With r2SCAN + T-matrix and Boltzmann transport, we obtain for platinum at the zinc position (Pt$_{Zn}$) in B4 zinc(II) oxide (charge state -1, 1 unpaired electron, off-center Pt, free-carrier scattering neglected, defect concentration 1×10²⁰ cm⁻³) (remark: this method missed its lab check on dopants that give free carriers; the defect's scattering is probably a little low; leaves out scattering by the defect's spin or reorientation; the longest shear waves are probably too slow) a mean inverse phonon lifetime at 0.5 THz from defect-induced force-constant changes alone of 0.23 ns⁻¹ and a mean inverse phonon lifetime at 1 THz from defect-induced force-constant changes alone of 10 ns⁻¹.

Calculations on the band of the twist of CH2 bonded to C and S (mixed with the rock of CH3 bonded to C; the lower in wavenumber of 2 such; one mode per cell) at the reacting site after the step EtSH → SEt* + H* (EtSH dissociates at a bond to H) on clean Co(0001) (0.8 nm² per periodic cell) with r2SCAN+rVV10 (remark: not checked against measurements; the product may have lower forms) yield an out-of-plane IR intensity per cell of 0.7 km/mol.

Calculations on gaseous PMe2(SMe) (name: (methanethiolato)dimethylphosphine) with G0W0@ωB97X-D3(BJ)//ωB97X-D3(BJ) yield a binding energy of occupied level 1, counted from the highest, with levels of like energy grouped of 8.7 eV, a binding energy of occupied level 2, counted from the highest, with levels of like energy grouped of 9.1 eV, a binding energy of occupied level 3, counted from the highest, with levels of like energy grouped of 11.3 eV, a binding energy of occupied level 4, counted from the highest, with levels of like energy grouped of 12.1 eV, a binding energy of occupied level 5, counted from the highest, with levels of like energy grouped of 12.5 eV and a binding energy of occupied level 6, counted from the highest, with levels of like energy grouped of 14.2 eV.

With collision-limit rate theory on ωB97M-V//ωB97X-D3(BJ), we obtain for the gas-phase protolysis CoCl2 + (CH3)2NNH2 → Co(CH3N(CH3)NH)Cl + HCl (remark: this method missed its lab check on rates; no saddle was found, and the real rate may be far lower; the pair may be trapped as a complex) an upper bound on log10(reaction probability per collision) at 100 °C (high-pressure limit) of -8.7, an upper bound on log10(reaction probability per collision) at 200 °C (high-pressure limit) of -6.9, an upper bound on log10(reaction probability per collision) at 300 °C (high-pressure limit) of -5.6 and an upper bound on log10(reaction probability per collision) at 400 °C (high-pressure limit) of -4.8.

With r2SCAN+rVV10, we obtain for a single Hf adatom on one-layer MoSe$_2$ (remark: this method missed its lab check on metal adatoms; functionals disagree on its spin; one such structure, met by chance) an atomic adsorption energy with respect to the isolated atom, once incorporated into or reconstructing the surface of -4.563 eV.

Calculations on the reaction Ir(EtCp)(cod)* + O* → Ir(cod)* + cyclo[C(CH2CH3)(O)CHCHCHCH]* on Ir(100) (cod: 1,5-cyclooctadiene) with optB88-vdW//rev-vdW-DF2 (remark: this method puts whole depositions too far uphill) yield an energy change of the surface reaction, each species adsorbed on its own of -3.21 eV.

With HSE06, we obtain for interstitial H (charge 0; as H on metal; nearest metals Zn at 1.8 Å, Zn at 1.9 Å, Zn at 2.6 Å, Ga at 2.6 Å and Zn at 3.0 Å) in amorphous phase of In-Ga-Zn-O with 2:1:3 cation stoichiometry (remark: not checked against measurements; a learned potential made the glass; the structure isn't a minimum in HSE06) an energy relative to the average of the two neighboring charge states, positive if this configuration is never stable, with only the hydride counted at -1 of 1.92 eV.

Calculations on Ti substituting for Al at the coincidence interface of NiAl(110) with Ta-terminated WC-type TaN(0001) (one solute atom per 1.51 nm², matched at 13:20 surface cells, rotated by 16.1°, TaN strained by 1.5% and -0.6%) with PBEsol (remark: not checked against measurements; an idealized interface, with no sites tried inside the TaN) yield a min E$_{seg}$ vs. substitutional solute in bulk NiAl (E$_{seg}$ < 0: segregation favored) of -0.15 eV.

With r²SCAN, we obtain for Ni diffusion in bulk Rh (remark: this method missed its lab check) a sum of migration energy and any defect formation energy of 3.44 eV.

With r2SCAN+rVV10, we obtain for initially bare β-Si3N4(10-10), after adsorbing 1.5 H per nm² (1.32 nm² cell) a number of severed backbonds in the slab cell of 0.

With r2SCAN+rVV10, we obtain for the reaction Si-O + HBr → Si-Br + H-O of one molecule with one Si-O bond in amorphous phase of Si$_4$O$_5$N$_2$ (a single typical 1.66 Å bond between the attacked Si (bound to 3 O, 1 N) and the leaving O (bound to 2 Si, bond angle 93°)) (remark: not checked against measurements; a learned potential made the glass) an initial-state energy (molecule next to the bond) referenced to the free gas and the bare glass of 1.36 eV.

Calculations on the band of the Si-O stretch of O bonded to Hf and Si (mixed with the Hf-O stretch of O bonded to Hf and Si; one mode per cell) at the reacting site after the step O-HfCl3* + H → O-HfCl2* + HCl (earlier: HfCl4 binds at O-H and loses Cl as HCl) on α-cristobalite SiO$_2$(101) slab bearing 4.9 single silanols (≡Si-OH) per square nanometer of surface (1.6 nm² per periodic cell) with PBEsol (remark: such values missed their lab check in r2SCAN+rVV10; the product may have lower forms) yield a harm. freq. of 1013 cm^-1.